Computed values

Task: estimate the r2SCAN result for Y4Mg3Au [P4/mmm].
Answer: ρλ figure of merit along the worst transport axis 21.0 ×10⁻¹⁶ Ω m² and current spin polarisation P -11 %

Q: What does r2SCAN give for YVRu2 [#123]?
A: The ρλ figure of merit along the worst transport axis is 14.4 ×10⁻¹⁶ Ω m² and the current spin polarisation P is 2 %.

Task: estimate the r2SCAN result for TiFeAs [Pnma].
Answer: ρλ figure of merit along the worst transport axis 31.7 ×10⁻¹⁶ Ω m²

Task: estimate the r2SCAN result for Ag5OF4 [#87].
Answer: ρλ figure of merit along the worst transport axis 140 ×10⁻¹⁶ Ω m² and current spin polarisation P -98 %

Q: What does r2SCAN give for Co3PdPt4 [Cmmm]?
A: The ρλ figure of merit along the worst transport axis is 12.4 ×10⁻¹⁶ Ω m² and the current spin polarisation P is 46 %.

Task: estimate the r2SCAN result for Sr4RhGa [C2/c].
Answer: ρλ figure of merit along the worst transport axis 72.9 ×10⁻¹⁶ Ω m² and current spin polarisation P -2 %

Task: estimate the r²SCAN+rVV10 result for Sc5In2Bi2 [#64].
Answer: ρλ figure of merit along the worst transport axis 112 ×10⁻¹⁶ Ω m² and current spin polarisation P 57 %

Q: What does r²SCAN+rVV10 give for Sb3Te [#63]?
A: The ρλ figure of merit along the worst transport axis is 14.9 ×10⁻¹⁶ Ω m².

Task: estimate the r2SCAN result for HfMnPt2 [#123].
Answer: ρλ figure of merit along the worst transport axis 33.3 ×10⁻¹⁶ Ω m²

Task: estimate the r2SCAN result for Ca2Rh5Sn4 [Fmmm].
Answer: ρλ figure of merit along the worst transport axis 66.8 ×10⁻¹⁶ Ω m²

Q: What does r2SCAN give for Sr2Pd3As3 [Immm]?
A: The ρλ figure of merit along the worst transport axis is 42.7 ×10⁻¹⁶ Ω m².

Q: What does r2SCAN give for BaMg9In2 [I41/amd]?
A: The ρλ figure of merit along the worst transport axis is 31.3 ×10⁻¹⁶ Ω m².

Task: estimate the r2SCAN result for TiCrB4 [P6/mmm].
Answer: ρλ figure of merit along the worst transport axis 16.1 ×10⁻¹⁶ Ω m² and current spin polarisation P 33 %

Task: estimate the r2SCAN result for VSnSb [#70].
Answer: ρλ figure of merit along the worst transport axis 57.8 ×10⁻¹⁶ Ω m²

Q: What does r2SCAN give for Y2SnN [#194]?
A: The ρλ figure of merit along the worst transport axis is 102 ×10⁻¹⁶ Ω m².

Task: estimate the r²SCAN+rVV10 result for AlGeTe3 [#36].
Answer: ρλ figure of merit along the worst transport axis 79.3 ×10⁻¹⁶ Ω m²